{"compound": "intermetallic NbW2Mo2", "space_group": "Fmmm", "system": "(010) facet, 9.0 Å film", "method": "GGA-PBEsol", "E_surf [J/m2]": 3.16}
{"compound": "wurtzite CdTe", "space_group": "P63mc", "system": "(10-10) facet, 16.2 Å film", "method": "GGA-PBE", "E_surf [J/m2]": 0.18}
{"compound": "Li2PdGa", "space_group": "F-43m", "system": "(110) surface, 10.6 Å film", "method": "PET-MAD-S 1.6 (machine-learned potential)", "E_surf [J/m2]": 0.95}
{"compound": "Al2 As4 In3 Sb1", "space_group": "Cm", "system": "(010) facet, 6.4 Å film", "method": "GGA-PBE", "remark": "doubtful: it includes the strain energy of another functional's geometry", "E_surf [J/m2]": 0.52}
{"compound": "hafnium titanium nitride HfTiN2", "space_group": "P4/mmm", "system": "(110) facet, 11.1 Å film", "method": "GGA-PBEsol", "remark": "doubtful: it includes the strain energy of another functional's geometry", "E_surf [J/m2]": 1.56}
{"compound": "manganese aluminum antimonide Mn2AlSb", "space_group": "P21", "system": "(001) facet, 14.8 Å film", "method": "r²SCAN", "remark": "doubtful: it includes the strain energy of another functional's geometry", "E_surf [J/m2]": 0.57}
{"compound": "As1 Ga5 N2 P2", "space_group": "R3m", "system": "(11-20) facet, 3.6 Å film", "method": "PET-OMAD-S (machine-learned potential)", "E_surf [J/m2]": 0.40}
{"compound": "C1 Hf2 N2 Zr1", "space_group": "I4mm", "system": "(110) facet, 9.1 Å film", "method": "r²SCAN", "E_surf [J/m2]": 1.65}
{"compound": "intermetallic WMo6", "space_group": "R-3", "system": "(11-20) facet, 5.9 Å film", "method": "r²SCAN", "remark": "doubtful: it includes the strain energy of another functional's geometry", "E_surf [J/m2]": 3.30}
{"compound": "strontium palladium arsenide SrPd2As2", "space_group": "I4/mmm", "system": "(100) facet, 8.9 Å film", "method": "PET-MAD-S 1.6 (machine-learned potential)", "E_surf [J/m2]": 0.83}
{"compound": "intermetallic TiMg", "space_group": "Pm-3m", "system": "(110) facet, 7.1 Å film", "method": "PW91", "remark": "doubtful: it includes the strain energy of another functional's geometry", "E_surf [J/m2]": 1.39}
{"compound": "cadmium zinc sulfide CdZnS2", "space_group": "P3m1", "system": "(11-20) facet, 3.9 Å film", "method": "revPBE", "remark": "doubtful: it includes the strain energy of another functional's geometry", "E_surf [J/m2]": 0.24}
{"compound": "Al3 As2 P1", "space_group": "P3m1", "system": "(11-20) facet, 6.0 Å film", "method": "r²SCAN", "E_surf [J/m2]": 0.96}
{"compound": "strontium calcium titanium oxide SrCaTi2O6", "space_group": "I-42m", "system": "(100) facet, 5.4 Å film", "method": "r²SCAN", "E_surf [J/m2]": 1.00}
{"compound": "Al5P2As3", "space_group": "R3m", "system": "(11-20) surface, 4.0 Å film", "method": "GGA-PBEsol", "E_surf [J/m2]": 0.71}
{"compound": "rock-salt PbSe", "system": "(110) facet, 8.8 Å film", "method": "RPBE", "remark": "doubtful: it includes the strain energy of another functional's geometry", "E_surf [J/m2]": 0.12}
{"compound": "indium aluminum phosphide InAlP2", "space_group": "P-4m2", "system": "(100) facet, 14.0 Å film", "method": "r²SCAN", "E_surf [J/m2]": 0.85}
{"compound": "intermetallic IrCuAl4", "space_group": "I422", "system": "(100) facet, 6.0 Å film", "method": "GGA-PBE", "remark": "doubtful: it includes the strain energy of another functional's geometry", "E_surf [J/m2]": 1.63}
{"compound": "niobium phosphide NbP", "space_group": "I41md", "system": "(110) facet, 5.9 Å film", "method": "LAK", "remark": "doubtful: it includes the strain energy of another functional's geometry", "E_surf [J/m2]": 1.94}
{"compound": "cobalt gold selenide CoAuSe4", "space_group": "P21/c", "system": "(010) facet, 9.0 Å film", "method": "GGA-PBE", "E_surf [J/m2]": 0.31}
{"compound": "intermetallic ScVMnCo", "space_group": "P4mm", "system": "(110) facet, 4.1 Å film", "method": "GGA-PBEsol", "remark": "doubtful", "E_surf [J/m2]": 2.07}
{"compound": "hexagonal close-packed Zn", "system": "(0001) facet, 7.4 Å film", "method": "GGA-PBE", "E_surf [J/m2]": 0.28, "lab value": "surface energy = 0.575 J/m² (hcp, single crystal, (0001) face, cleavage)"}
{"compound": "wurtzite AlAs", "system": "(11-20) facet, 10.0 Å film", "method": "r2SCAN+D3(BJ)", "remark": "doubtful: it includes the strain energy of another functional's geometry", "E_surf [J/m2]": 0.93}
{"compound": "MnPdTe2", "space_group": "P-3m1", "system": "(11-20) surface, 4.1 Å film", "method": "PW91", "remark": "doubtful: it includes the strain energy of another functional's geometry", "E_surf [J/m2]": 0.28}
{"compound": "zirconium titanium silicide ZrTiSi4", "space_group": "C2/m", "system": "(001) facet, 21.7 Å film", "method": "r²SCAN", "E_surf [J/m2]": 1.52}
{"compound": "hafnium titanium oxide HfTiO4", "space_group": "P21", "system": "(001) facet, 15.2 Å film", "method": "GGA-PBEsol", "E_surf [J/m2]": 2.77}
{"compound": "niobium sulfide Nb3S4", "space_group": "P63/m", "system": "(0001) facet, 8.4 Å film", "method": "r²SCAN", "E_surf [J/m2]": 1.22}
{"compound": "CuPt-ordered InGaAs2", "space_group": "R3m", "system": "(11-20) facet, 6.2 Å film", "method": "PW91", "remark": "doubtful: it includes the strain energy of another functional's geometry", "E_surf [J/m2]": 0.50}
{"compound": "Ca2 Ge2 Se3 Te3", "space_group": "Cm", "system": "(010) facet, 9.6 Å film", "method": "GGA-PBEsol", "E_surf [J/m2]": 0.26}
{"compound": "Sb4 Se1 Te5", "space_group": "Cm", "system": "(010) facet, 4.2 Å film", "method": "PET-OMat-S (machine-learned potential)", "E_surf [J/m2]": 0.13}
{"compound": "titanium molybdenum silicide TiMoSi2", "space_group": "Imm2", "system": "(100) facet, 6.2 Å film", "method": "DFT-LDA", "remark": "doubtful: it includes the strain energy of another functional's geometry", "E_surf [J/m2]": 2.34}
{"compound": "TiVO4", "space_group": "P-421m", "system": "(100) surface, 9.1 Å film", "method": "r²SCAN", "remark": "doubtful: it includes the strain energy of another functional's geometry", "E_surf [J/m2]": 0.73}